1. ferroelectric LiTaO3, Pt_Li, atoms exchanged with reservoirs of the pure elements: rev-vdW-DF2 with HSE06 band edges (remark: not checked against measurements) defect formation energy at mid-gap 4.84 eV, favoured charge state with the Fermi energy at the middle of the band gap 3 e
2. interstitial H near the β-Ga2O3(-201)/a-Al2O3 interface, d = 4.2 Å from interface 2 into a-Al2O3, bonding: 1 O (q = +1), 2 Al (q = -1): TASK (remark: one site in one model; one charge is only metastable; its depth differs with its charge; the same calculation in HSE06 missed its lab check) ε(+1/-1) − E_VBM(β-Ga2O3) 4.32 eV
3. In transport along the coincidence interface of Cu(111) with β-Si3N4(0001), 9:1 lattice match, 0° rotation, strains of -0.3% and -0.3% in Si3N4: DFT (PBEsol) (remark: the same calculation in r2SCAN missed its lab check; an idealized interface) E_m of the substitutional In–Cu vacancy pair along [-101] 1.51 eV, E_m of the substitutional In–Cu vacancy pair along [1-21] 1.51 eV, energy barrier for In interstitial or interstitialcy migration along [-101] 2.08 eV, energy barrier for In interstitial or interstitialcy migration along [1-21] 2.08 eV
4. amorphous-phase GeSe2, reaction Se-Se + H2S → Se-SH + H-Se of one molecule with one Se-Se bond, at one 2.36 Å bond picked as typical, with the attacked Se bonded to 1 Ge and 1 Se, and the leaving Se to 1 Se and 1 Ge at an angle of 101° to the bond, in the product: r2SCAN+rVV10 (remark: a learned potential made the glass) QTAIM charge of the attacked Se center -0.10 e, Bader effective charge of the departing Se atom -0.22 e, Bader charge of the sulfur from the molecule -0.10 e, QTAIM charge of the transferred H atom -0.02 e
5. In_i near the a-HfO2/a-In3GaZn2O8 interface, 6.2 Å into the amorphous In3GaZn2O8 from interface 2, bonded to 6 O at charge +3: HSE06 hybrid DFT (remark: one site in one model; the defect moves or rebonds away from this site) net spin moment of the cell at charge +3 0.00 Bohr magnetons, minimum bond length at the In atom (In–O bond), charge state +3 2.090 angstrom, net atomic charge on the In atom from IAO population analysis, charge state +3 1.16 e
6. Si(100)-(2×1), with one OH and one H on each dimer, and every OH on the same side of the row, N atom (in C3HCoNO4; bonded to H, O and Co, and to Si of the surface) of reacted Co(CO)3(NO) (turned into C3HCoNO4 (with H from the slab, on Si)), coverage 0.85 per nm²: r2SCAN ΔSCF on r2SCAN+rVV10 geometries (remark: not checked against measurements; the surface is metastable, as it has a lower form; other products may be lower) initial-state part of the N 1s BE shift, referenced to N bonded to O and Co in gaseous Co(CO)3(NO) -2.43 eV
7. bare (0001) face of alpha-phase Al2O3, reaction AlCl3(N2H4)2* + 3 H* (on O) → Al vacancy holding 3 H + AlCl3(N2H4)2(g) at a top Al atom (originally bonded to 3 O), lateral cell area of 1.37 nm²: RPBE//r2SCAN+rVV10 (remark: not checked against measurements; a state may be metastable) energy to desorb the etch product 1.95 eV
8. NH2/NH-terminated β-Si3N4(0001) with 6.0 NH2 nm⁻² and 6.0 NH nm⁻², C atom (in C6H14O3V; bonded to 3 H and C; one of 4 alike) of the adsorbed product of the step N-H* + VO(OiPr)3 → N-VO(OiPr)2* + iPrOH, coverage = 0.67/nm2: r2SCAN+rVV10 (remark: the product may have lower forms) d_C-H 1.09 angstrom, bond length d(C-C) 1.52 angstrom, height above the topmost non-hydrogen atom of the adsorbate-free surface 3.3 angstrom
9. V_N–2H complex near the Al2O3/GaN(0001) interface, 6.2 Å inside GaN from interface 2, Al2O3/GaN on the (000-1) N face: TASK (remark: one site in one model; the passivant doesn't stay bonded at the defect; the same calculation in HSE06 missed its lab check) thermodynamic charge transition level ε(+3/+1) referenced to the GaN valence band maximum 0.29 eV
10. an O vacancy holding one H in amorphous In-Ga-Zn oxide (In:Ga:Zn = 2:1:1), mean over sites: HSE06 + transition-state theory with r2SCAN prefactors (remark: a learned potential made the glass; not checked against measurements) log10(k/s⁻¹) of the lowest-barrier metal-to-metal H hop at 100 °C, q = +1 -9.5, log10(k/s⁻¹) of the lowest-barrier metal-to-metal H hop at 400 °C, q = +1 0.6
11. amorphous-phase HfSiO4, reaction Si-O + HBr → Si-Br + H-O of one molecule with one Si-O bond, product structure from scission of a representative 1.6 Å bond in a 131° Si–O–Si bridge, target Si originally bound to 4 O, departing O to 2 Si: r2SCAN+rVV10 (remark: a learned potential made the glass; the molecule splits at another bond first; the attacked bond doesn't fully break) QTAIM charge of the attacked Si center 3.13 e, Bader effective charge of the departing O atom -1.49 e, Bader charge of the bromine from the molecule -0.67 e, QTAIM charge of the transferred H atom 0.66 e
12. Mo((CH3)3CN)2Cl2 adsorbed on Mo(110) precovered with 24.0 B per nm², simulation cell of 1.75 nm² in the surface plane: RPBE//rev-vdW-DF2 (remark: the same calculation in rev-vdW-DF2 missed its lab check on clean surfaces; an adsorbed state may be short-lived; the search may have missed a lower arrangement of the layer) binding energy to the surface (negative if bound) 0.05 eV
13. a-InZnO (In:Zn = 5:1), In atom (bonded to 6 O; 2.44 Å from the defect) at an O vacancy holding one H (charge +1; as H on metal; the missing O was bonded to 4 In; nearest metals In at 2.0 Å, In at 2.4 Å, In at 2.4 Å, In at 2.9 Å and In at 3.4 Å): r2SCAN meta-GGA (remark: not checked against measurements; a learned potential made the glass; without the cell's charged background, about 0.2 eV higher per unit of positive charge; with the core hole its sign may differ) ΔE_B(In 1s, initial state) with respect to the pristine-film In average 0.17 eV, initial-state contribution to the In 1s binding energy shift, referenced to the same atom with no defect present 0.10 eV
14. rock-salt MgO, F_O-B_Mg, charge -1, spin 1/2, about Cs symmetry, nucleus: O with 5 Mg at 1.95 to 2.06 Å, 2.56 Å from the atom with the most spin, mean of 2 alike: PBEsol on HSE06 geometries ¹⁷O hyperfine coupling (A_xx + A_yy + A_zz)/3 -23.3 MHz, electron–nuclear dipolar coupling constant T for ¹⁷O (A∥ = A_iso + 2T) -2.76 MHz, ¹⁷O quadrupole coupling constant 1.20 MHz, atomic spin population (Voronoi partitioning) 0.024 electrons
15. non-crystalline In–Ga–Zn oxide with [In]:[Ga]:[Zn] = 3:1:1, O atom (bonded to 3 In; 3.82 Å from the defect) at interstitial H (charge +1; as a hydroxyl; nearest metals Zn at 2.4 Å, In at 2.6 Å, In at 2.7 Å, In at 2.8 Å and In at 3.4 Å): LAK on r2SCAN geometries (remark: such values missed their lab check; a learned potential made the glass) ¹⁷O quadrupolar coupling constant C_Q 5.11 MHz
16. Ru [Fm-3m], in biaxial tension in (100), equal strains in the plane, free along its normal: DFT (PBEsol) (remark: past the first instability in r2SCAN) mean in-plane Cauchy stress at a biaxial strain of 6% 26.2 GPa, mean in-plane Cauchy stress at a biaxial strain of 8% 31.9 GPa, mean in-plane Cauchy stress at a biaxial strain of 10% 35.3 GPa, mean in-plane Cauchy stress at a biaxial strain of 11.3% 36.1 GPa, mean in-plane Cauchy stress at a biaxial strain of 12% 36.1 GPa, mean in-plane Cauchy stress at a biaxial strain of 12.5% 35.5 GPa
17. Si(SiH3)3-H + H2O2 reaction (aqueous Si-H oxidation, cluster model of Si), etchant conc. 1 M, 2 added explicit waters, alternate to the lowest path located, single-step oxidation mechanism: PBE0-D3(BJ)/SMD//B3LYP-D4 (remark: this method missed its lab check; a closed shell was kept, though an open one is lower) free energy of activation ΔG_act (25 °C, max. rise from reactants or any prior minimum) 137.1 kJ/mol
18. amorphous In-Ga-Zn oxide (In:Ga:Zn = 2:3:1), Ga atom (neighbours O at 1.93, 2.01, 2.05, 2.09 and 2.28 Å; H at 1.54 Å; nearest metal Ga at 3.02 Å; 1.54 Å from the defect) at interstitial H (charge -1; as H on metal; nearest metals Ga at 1.5 Å, Ga at 2.5 Å, Ga at 2.7 Å, In at 2.9 Å and In at 3.2 Å): HSE06 ΔSCF on r2SCAN geometries (remark: not checked against measurements; a learned potential made the glass; usually not the lowest form at this charge; without the cell's charged background, about 0.2 eV higher per unit of positive charge) Ga 2p core-level binding energy shift relative to the Ga average in the defect-free film -0.90 eV
19. Al(CH3)2Cl2(ads) → Al(CH3)2Cl(ads) + Cl(ads) on RuAl(110) with mixed Al/Ru termination: r2SCAN+rVV10//rev-vdW-DF2 (remark: the same calculation in rev-vdW-DF2 missed its lab check; a bond is so stretched that an adsorbate may be little more than its pieces; no saddle was found on the path; the slab's lower magnetic state isn't used; further bonds break past the saddle; the top lies below the separated reactants or products) E_a along the proposed path (from the adsorbed reactant) -0.05 eV
20. pristine TiN(100), N atom (bonded to 2 C and Ta; N-C 1.44 to 1.46 Å, N-Ta 2.05 Å) of intact adsorbed Ta(NMe2)5, coverage = 0.86/nm2: r2SCAN ΔSCF on r2SCAN+rVV10 geometries (remark: not checked against measurements; the hole is probably overscreened in this small cell) core-level N 1s binding-energy shift (relative to N bonded to 2 C and Ta in gaseous Ta(NMe2)5, a mean over 5 such atoms, after adding the adsorbate-free surface's work function) -1.50 eV, final-state (screening) part of the N 1s shift (relative to N bonded to 2 C and Ta in gaseous Ta(NMe2)5, a mean over 5 such atoms, after adding the adsorbate-free surface's work function) -1.98 eV
21. monoclinic ZrO2, Y_Zr-Nb_Zr, charge -1, spin 1/2, about C1 symmetry, nucleus: O with 1 Nb at 2.01 Å, 1 Zr at 2.02 Å and 1 Y at 2.19 Å, 2.01 Å from the atom with the most spin: r2SCAN on HSE06 geometries (remark: in a test radical the isotropic part was over 25% off the all-electron value) ¹⁷O hyperfine coupling (A_xx + A_yy + A_zz)/3 1.14 MHz, electron–nuclear dipolar coupling constant T for ¹⁷O (A∥ = A_iso + 2T) -1.80 MHz
22. initially bare α-MoO3(010), after adsorbing 10.8 HBr per nm², removal of one surface atom as H2O(g), 1.29 nm² cell: rev-vdW-DF2//r2SCAN+rVV10 (remark: not checked against measurements; a rebuilt layer, which a real surface needn't reach; an upper bound; the slab may be too thin) energy of removal at the most favourable site found, using surface ligands where any are needed 0.88 eV
23. V_O with 2 N substituting for 2 adjacent O, near the amorphous Al2O3/amorphous InGaZnO4 interface, 0.6 Å from interface 1 on the amorphous Al2O3 side: HISS (remark: one site in one model; a metastable level in HSE06; involves a charge at which two N have bonded as N2 or its anion; a nearby site is lower; a lower state of another sort isn't counted; the defect moves or rebonds away from this site; includes a wider rearrangement of the stack; an unsure charge correction; the same calculation in HSE06 missed its lab check) trap energy E_T − E_V for the +5/+4 transition, with respect to the a-InGaZnO4 valence band 3.26 eV
24. amorphous InGaZnO4 with 6.9 OH per nm², band of the C-C stretch of CH3 bonded to C (mixed with the rock of CH3 bonded to C; skeletal bend at C bonded to three C and N; the highest in wavenumber of 3 such; 2 modes per cell) at the reacting site before the step O-H* + O-SiH2(NHtBu)* → (O)2SiH2* + tBuNH2 (earlier: SiH2(NHtBu)2 binds at O-H and loses NHtBu as tBuNH2), 1.2 nm² cell: DFT (PBEsol) (remark: one small patch, and a learned potential made the glass) average length of the stretching bonds 1.528 angstrom
25. reaction Al(N(CH3)2)(iPr-amd)* → Al(N(CH3)2)* + iPr-amd* on Al/Cu-terminated θ-CuAl2(101), iPr-amd: N,N'-diisopropylacetamidinate: harmonic transition-state theory on r2SCAN+rVV10//rev-vdW-DF2 (remark: the same calculation in rev-vdW-DF2 missed its lab check on barriers; the saddle has no imaginary mode on a rigid slab; the surface itself rearranges; the barrier may be too low, as DFT didn't follow the whole path; DFT didn't follow the whole path) log10(k_f/s⁻¹) at 200 °C -10.1, log10(k_f/s⁻¹) at 300 °C -6.2, log10(k_f/s⁻¹) at 400 °C -3.5, 300 °C reverse rate constant per site at unit coverages, log10(k/s⁻¹) -1.1
26. amorphous In-Ga oxide (In:Ga = 1:1), O atom (bonded to 1 In and 2 Ga; to 2 In and 2 Ga without the defect; 3.49 Å from the defect) at an O vacancy (charge +2; the missing O was bonded to 1 In and 2 Ga; nearest metals Ga at 1.8 Å, In at 1.9 Å, Ga at 2.9 Å, Ga at 3.2 Å and In at 3.7 Å): LAK on r2SCAN geometries (remark: such values missed their lab check; a learned potential made the glass) ¹⁷O quadrupolar coupling constant C_Q 5.45 MHz
27. Si-C bond scission of Si(OH)3-CH2F by water in aqueous solution (cluster model of an as-made or plasma-exposed low-k film), associative reaction in pure water with 3 more waters included explicitly: r2SCAN-D4/SMD//B3LYP-D4 (remark: this method missed its lab check; the change with temperature is unreliable) per-bond log10 TST rate (rate in s⁻¹) in water alone at T = 80 °C -12.9, per-bond log10 TST rate (rate in s⁻¹) in water alone at T = 160 °C -9.9
28. 4H-SiC [P6_3mc], Co_i, polytype 4H, +1 charge state, 2 unpaired electrons: PBEsol (partly with r2SCAN force constants) + T-matrix (remark: not checked against measurements; the defect's scattering is probably a little low; a charged defect's resonance can depend on the cell's size; leaves out scattering by the defect's spin or reorientation) ν_res, lowest resonant scattering frequency of phonons, sharp or broad, from phase shifts 4.3 THz
29. gas-phase ligand exchange Ru(acac)2(CO)2 + Al(CH3)2Cl → Ru(acac)Cl(CO)2 + Al(acac)(CH3)2, acac: acetylacetonate: ωB97X-D3(BJ) length of the reacting Ru–O bond in the first reactant 2.05 angstrom, Mayer bond order of the first reactant's reacting ruthenium–oxygen bond 0.96, atomic charge of Ru in the first reactant from Hirshfeld population analysis 0.45 e, R_Al–Cl (reacting bond in reactant 2) 2.11 angstrom, Mayer bond order of the second reactant's reacting aluminum–chlorine bond 1.14, Hirshfeld partial charge on the Al atom of the second reactant 0.58 e
30. amorphous In-Ga-Zn oxide (In:Ga:Zn = 1:2:1), hydroxyl's O at interstitial H (charge +1): LAK with a full core hole on r2SCAN geometries (remark: such values missed their lab check; a learned potential made the glass; some sites include a lasting rearrangement of the glass) avg. O K-edge XAS ΔE_onset (3 sites bonded to 2 In + 1 Zn, ref. same atom without defect) 1.99 eV, avg. O K-edge XAS ΔE_onset (5 sites bonded to 1 In + 1 Ga, ref. same atom without defect) 2.08 eV, mean change in the O K-edge absorption threshold of each atom on introducing the defect, over the 3 O atoms bonded to 1 In, 1 Ga and 1 Zn 1.95 eV, site-averaged oxygen K-edge X-ray absorption centroid shift (32 sites, each referenced to the same atom without the defect) 0.91 eV, O K-edge absorption centroid shift relative to the same atom without the defect, minimum over 32 sites 0.36 eV, ΔE_centroid (O K-edge XAS, same atom with defect minus without, max over 32 sites) 1.62 eV
31. GaSb (F-43m) with 6.25% of the Sb atoms replaced by Se (1.1×10²¹ cm⁻³), r2SCAN+rVV10 cell dimensions of the dopant-free crystal, periodic dopants in the neutral charge state, local point group -43m: r2SCAN meta-GGA (remark: not checked against measurements) average bond length around Se 2.606 angstrom, off-site displacement of the selenium atom 0.00 angstrom, mean undoped-host bond length at the substitution site 2.643 angstrom
32. gadolinium-doped Hf0.75Zr0.25O2 in the polar Pca2_1 phase, Gd on 6.25% of cation sites with compensating V_O on 1.56% of O sites, σ = 0, Hf23Zr7Gd2O63 SQS (one configuration), monodomain, direction 1 = longest axis, direction 3 = +P defined from the fluorite structure: r2SCAN+rVV10 (remark: not checked against measurements) elastic tensor component C44 89 GPa, elastic tensor component C55 84 GPa, elastic tensor component C66 121 GPa